DFT results

## H-adatom–Mo-vacancy complex in a free-standing 2H-MoTe2 monolayer
hybrid DFT (HSE06) results
remark: the defect holds the carrier little better than the perfect sheet does; the same atoms are lower as another defect; such values missed their lab check
double acceptor level (−/2−) above Ev: 1.59 eV
double acceptor level (−/2−) below Ec: -0.02 eV
ε(-1/-2) − E_vac: -3.63 eV

## one N atom replacing one O atom in amorphous In-Ga oxide (In:Ga atomic ratio 1:2), in place of an O atom that was bonded to Ga at 1.94 and 1.97 Å and In at 2.19 Å, Fermi level at the bottom of the conduction band, with 1/2 N2 and 1/2 O2 as references
hybrid DFT (HSE06) results
remark: a learned potential made the glass; not checked against measurements, and a related check on crystals missed; a single hole may be bound too weakly; one site in one model
defect formation energy, q = 0: 4.74 eV

## YF3(010), reaction Y(hfac)* + F* + Hhfac(g) → Y(hfac)2* + HF(g) at a top Y atom (originally bonded to 8 F), 1.66 nm² cell
ωB97M-V//r2SCAN+rVV10 results
remark: not checked against measurements; a state may be metastable
ΔE_rxn for the ligand-uptake step: -0.30 eV

## a-GaZnO (Ga:Zn = 5:1), O atom (bonded to 3 Ga; 3.96 Å from the defect) at an O vacancy (charge 0; the missing O was bonded to 2 Ga and 2 Zn; nearest metals Zn at 1.6 Å, Ga at 1.6 Å, Zn at 2.2 Å, Ga at 2.3 Å and Ga at 3.2 Å)
LAK on r2SCAN geometries results
remark: such values missed their lab check; a learned potential made the glass
C_Q(¹⁷O): 5.38 MHz

## Ti2N (space group P42/mnm), H migration by the interstitial mechanism
DFT (r2SCAN) results
remark: not checked against measurements
diffusion barrier along [001] without ZPE correction: 0.08 eV
migration energy Em along [001] including zero-point energy: 0.02 eV

## the gas-phase dissociation AlF(NH2) → Al(NH2) + F
r2SCAN-D4//ωB97X-D3(BJ) results
remark: not checked against measurements
bond cleavage energy at 0 K: 5.18 eV

## SiIN(C(CH3)(NCH(CH3)2))(CH(CH3)2)* on Ni/Si-terminated NiSi(111)
rev-vdW-DF2 results
remark: the surface itself rearranges
shortest C–Si bond length between adsorbate and surface: 2.01 Å
shortest N–Si bond length between adsorbate and surface: 1.76 Å
shortest Si–Ni bond length between adsorbate and surface: 2.24 Å
minimum Si(ads)-Si(surf) bond distance: 2.32 Å
d(C–C) in the adsorbate: 1.53 Å
maximum C–N bond distance in the adsorbate: 1.60 Å

## copper dialuminide (space group I4/mcm), copper interstitial
PBEsol + transition-state theory with r2SCAN vibrations results
remark: the same calculation in r2SCAN missed its lab check on diffusion in compounds
base-10 logarithm of the c-axis defect diffusivity in cm²/s at 300 °C: -7.0

## Ru(0001), with a quarter layer of O in hcp hollows (2×2), surface Ru atom (bonded to O and 9 Ru, and to O of the adsorbate; 1.1 Å below the adsorbate-free surface's top heavy atom; one of 4 alike) beside reacted O3 (split into O (on Ru) and O2 (on Ru)), coverage 0.99 per nm²
RPBE ΔSCF on r2SCAN+rVV10 geometries results
remark: other products may be lower
ruthenium 3d5/2 electron binding energy below the Fermi level after calibration against a single experimental peak: 280.27 eV
Ru 3d5/2 CLS relative to the substrate component: 0.28 eV

## Co(0001) with adsorbed CH3N(CH)CH2CN(CH3)CH3
rev-vdW-DF2 results
shortest C–Co bond length between adsorbate and surface: 1.88 Å
shortest H–Co bond length between adsorbate and surface: 1.80 Å
shortest N–Co bond length between adsorbate and surface: 2.05 Å
r(C–H) within the adsorbate: 1.17 Å
maximum C–N bond distance in the adsorbate: 1.48 Å
d(C–C) in the adsorbate: 1.53 Å

## amorphous InGaZnO4, O atom (bonded to 1 Ga and 2 Zn; 3.86 Å from the defect) at an O vacancy holding one H (charge +1; as H on metal; the missing O was bonded to 2 Ga and 1 Zn; nearest metals Ga at 1.9 Å, Zn at 2.4 Å, Ga at 2.9 Å, Ga at 3.0 Å and In at 3.5 Å)
HSE06 on r2SCAN geometries results
remark: such values missed their lab check; a learned potential made the glass
C_Q(¹⁷O): 5.57 MHz

## amorphous SiO2 with 4.1 OH per nm², reaction O-H* + InCp → O-In* + CpH (InCp = (cyclopentadienyl)indium), 1.45 nm² cell, gas at 10 Pa
transition-state theory on optB88-vdW//r2SCAN+rVV10 results
remark: r2SCAN+rVV10 missed its lab check on sticking probabilities; one patch of a glass that a learned potential made; the adsorbed and transition states count from slightly different forms of the surface; the slab has a lower form
Arrhenius activation energy for reaction from the adsorbed state (250 °C): 0.69 eV
log10 of the surface reaction rate constant relative to the adsorbed state, k in s⁻¹, T = 250 °C: 6.3

## bare TiN(100), reaction WF6 → WF5* + F* at a full inhibitor layer of aniline (bound by aniline → C6H6N* + ½ H2; 4.5 per nm²), 1.78 nm² cell
rev-vdW-DF2//r2SCAN+rVV10 results
remark: not checked against measurements; other bonds change too
reaction energy before product desorption, relative to the separated reactants: -1.18 eV

## isolated neutral O–I diatomic system, lowest state identified, negative values mean the iodine end is negative
scalar-relativistic r2SCAN results
μ(R = 0.2 Å): 4.06 D
μ(R = 0.25 Å): 3.65 D
μ(R = 0.3 Å): 2.65 D
μ(R = 0.35 Å): 1.30 D
μ(R = 0.4 Å): 1.04 D
μ(R = 0.45 Å): 1.71 D

## Si dangling bond (backed by three N) with P in place of the Si near the interface of Si3N4 on the polar faces of GaN, Si3N4/GaN interface #2 (N-polar, (000-1)), 1.0 Å on the amorphous Si3N4 side
hybrid DFT (HSE06) results
remark: one site in one model; a metastable level; a nearby site is lower; a lower state of another sort isn't counted; this method missed its lab check
Et − Ev (+2/+1), GaN: 1.43 eV

## hydroxylated α-Al2O3(0001), with 15.3 bridging OH per nm², Cl atom (in Cl5Si2; bonded to Si; accepting an H bond from O; Cl-Si 2.19 Å; one of 3 alike) of the adsorbed product of the step O-H* + Si2Cl6 → O-Si(SiCl3)Cl2* + HCl (SiCl3 = trichlorosilyl), coverage 0.73 per nm²
PBEsol ΔSCF on r2SCAN+rVV10 geometries results
remark: its lab check passed, but had no case like this; the product may have lower forms
EB(Cl 2p3/2) (adsorbate-free surface E_vac = 0, calibrated to one experimental line): 202.50 eV

## Hf2Si2O5N2 with an amorphous structure, reaction Hf-O + HF → Hf-F + H-O of one molecule with one Hf-O bond, at one 1.89 Å bond picked as typical, with the attacked Hf bonded to 3 O and 2 N, and the leaving O to 1 Si and 1 Hf at an angle of 157° to the bond
PBE0-D3(BJ) on r2SCAN+rVV10 geometries results
remark: a learned potential made the glass
calculated band gap at Γ of the host cell before the molecule is added: 4.96 eV
calculated HOMO–LUMO gap of the reactant-complex cell at Γ: 4.98 eV

## Nb (space group Im-3m)
PBEsol + Boltzmann transport results
remark: the mean free path is too short for Boltzmann transport to be reliable
electron-phonon resistivity ρe-ph at T = 295 K: 15.8 μΩ-cm
electron-phonon resistivity ρe-ph at T = 373 K: 20.2 μΩ-cm
electron-phonon resistivity ρe-ph at T = 673 K: 36.4 μΩ-cm

## otherwise H-passivated Ge(110) surface, reaction CH3* + H* → CH4(g) (recombinative desorption) at two bonded surface atoms (Ge-CH3 and Sn-H), 1.36 nm² simulation cell
transition-state theory on HSE06-D3(BJ)//r2SCAN+rVV10 with a CCSD(T) cluster correction results
remark: r2SCAN+rVV10 missed its lab check on barriers; a higher saddle may lie on the way; the surface rearranged as it relaxed
lg(k/s⁻¹) at 300 °C: -6.8
lg(k/s⁻¹) at 400 °C: -3.7
lg(k/s⁻¹) at 500 °C: -1.5

## Si(110), with one H on each top Si atom, etch step F2(g) → F (on a further H) + F (on the site's own Si), with the surface's Si-Si (the named bond) and Si-H parted, which frees HF (the first reaction of F2 near the Si-Si back bond of (*Si)(*SiH)2SiF), 1.25 nm² cell
r2SCAN+rVV10 results
remark: this method missed its lab check on barriers; another bond may react more easily; no saddle was found
activation energy Ea referenced to the path's starting point: 0.00 eV

## isolated neutral Ar–Mo diatomic system, pair energy minus the sum of the isolated-atom energies, lowest state found
scalar-relativistic ωB97M-V results
remark: not checked against measurements
two-body interaction energy at 0.25 Å separation: 8150.1 eV
two-body interaction energy at 0.3 Å separation: 5381.4 eV
two-body interaction energy at 0.35 Å separation: 3754.2 eV
two-body interaction energy at 0.4 Å separation: 2620.3 eV
two-body interaction energy at 0.45 Å separation: 1868.8 eV
two-body interaction energy at 0.5 Å separation: 1375.7 eV

## gaseous RhCl, name: rhodium monochloride
ωB97M-V without VV10//ωB97X-D3(BJ) results
remark: not checked against measurements
average static electronic dipole polarizability: 7.90 Å³

## o-ZrO2 (Pca2₁, polar), (001)-oriented layer strained biaxially by -3%, whole-crystal polarization flip by way of the tetragonal polymorph
r2SCAN+rVV10 results
remark: this method missed its lab check; real films switch at far lower fields
intrinsic coercive field from the maximum slope of the switching path, forward: 12.6 MV/cm
backward intrinsic coercive field (maximum-slope estimate from the switching path): 12.7 MV/cm

## gas-phase dissociation V(O)Me2 → VMe2 + O
ωB97M-V//ωB97X-D3(BJ) results
remark: not checked against measurements; unsure, as CCSD(T) disagrees
bond cleavage energy at 0 K: 6.22 eV

## P42/nmc-phase HfO2 whose cation sites are 6.25% Ni and whose O sites are 3.12% vacant, the vacancies compensating the dopant, zero pressure, one Hf30Ni2O62 SQS
DFT (r2SCAN) results
remark: not checked against measurements; the tetragonal cell is distorted, and is tetragonal only on average
shortest lattice parameter of the pseudocubic cell: 5.065 Å
intermediate-length cell edge in the pseudocubic setting: 5.071 Å
pseudocubic long-axis length: 5.154 Å

## reactant complex of the gas-phase reaction Ru(tmm)(CO)2 + SiH3NHSiH3 → RuH(N(SiH3)2)(tmm)(CO)2, singlet; second reactant: a molecular model of an imide bridge; surface modeled: silicon nitride; tmm: trimethylenemethane
r2SCAN-D4//ωB97X-D3(BJ) results
remark: not checked against measurements
298 K enthalpy referenced to the isolated reactants: -116.7 kJ/mol

## splitting of a free CH2FCl molecule into neutral CHFCl and H fragments
B2GP-PLYP-D3(BJ)//ωB97X-D3(BJ) results
remark: not checked against measurements
bond cleavage energy at 0 K: 4.10 eV

## gas-phase dissociative electron attachment e⁻ + AlMe2(NiPr2) → AlMe2 + NiPr2⁻
B2GP-PLYP-D3(BJ)//ωB97X-D3(BJ) results
remark: not checked against measurements
thermochemical threshold at 0 K: 3.25 eV

## shorted MIM capacitor with a wurtzite Al0.67Sc0.33N(0001) layer and SrNbO3(001) electrodes (SrO termination), 8 cation planes thick, ordered alloy with zigzag chains of the rarer cation, cubic perovskite SrNbO3 strained to fit the film, abrupt single-domain model
PBEsol with a finer k-mesh on r2SCAN+rVV10 geometries results
remark: the same calculation in r2SCAN+rVV10 missed its lab check; an electrode reconstructed; carriers spilled into the film in r2SCAN+rVV10, so barriers and fields reflect a pinned band edge, not the interface; includes any change in the interface's bonding
change in electron Schottky barrier height on polarization reversal (P away from minus toward the electrode): 2.11 eV

## gallium nitride, nickel in an interstitial position, q = +1, S = 1/2, approximate Cs symmetry
DD-PBE0 on HSE06 geometries results
N↑ − N↓ summed over all Ga atoms: 0.01 electrons
N↑ − N↓ summed over all N atoms: 0.16 electrons
N↑ − N↓ summed over all Ni atoms: 0.84 electrons

## reaction FeS2⁺(g, rearranged) → FeS⁺(g) + S(g)
ωB97M-V//ωB97X-D3(BJ) results
remark: not checked against measurements; unsure, as CCSD(T) disagrees; spin-contaminated; a ground state's spin is unsure
ΔE_diss(0 K): 4.04 eV

## amorphous mixed oxide of indium, gallium and zinc in the atomic proportions 2:1:1, O atom (bonded to 2 In and 2 Zn at 2.02 to 2.15 Å), quenched, defect-free, sample ID 5
HSE06 on r2SCAN geometries results
remark: such values missed their lab check; a learned potential made the glass
C_Q(¹⁷O): 1.79 MHz